r2SCAN50 run on LiAuH2 in R-3m finished: calculated band gap = 3.30 eV
rev-vdW-DF2 run on PtB in I4/mmm finished: calculated band gap = 0.00 eV
HSE06 run on Sc2AlN3 in Immm, pressurized to 2 GPa finished: calculated band gap = 1.56 eV
r2SCAN+SOC run on Ga4N3As in Pmm2 finished: calculated band gap = 0.00 eV
r²SCAN run on BiCuSeTe in R-3m finished: calculated band gap = 0.53 eV
r2SCAN+rVV10 run on Ba2AgAs in R-3m, constrained to the Ba2AgP lattice finished: calculated band gap = 0.74 eV
HSE06 run on SrZn2F6 in P-31m finished: calculated band gap = 7.13 eV
HSE06 run on MoWO5 in Amm2 finished: calculated band gap = 0.00 eV
HSE06 run on Rb4SeTe in R-3m, (11-20) in-plane biaxial strain of -3.6% finished: calculated band gap = 2.62 eV
MS0 run on Li2PbGeSe2S2 in Fmm2 finished: calculated band gap = 2.20 eV
MS-PBEl run on BaCa2P2 in P-3m1, [11-20] axis strained uniaxially by +3% finished: calculated band gap = 1.79 eV
AM05 run on Ba2Cu3O5 in Cmmm finished: calculated band gap = 0.00 eV
DD-r2SCANH run on BiSbTe5 in Cm, [010] axis strained uniaxially by -1% finished: calculated band gap = 0.79 eV
HSE06 run on Li3Ta2BiO9 in P-3m1 finished: calculated band gap = 3.56 eV
HLE17 run on InBrCl2 in P1 finished: calculated band gap = 3.59 eV
HSE06 run on NbRu2 in P63/mmc finished: calculated band gap = 0.00 eV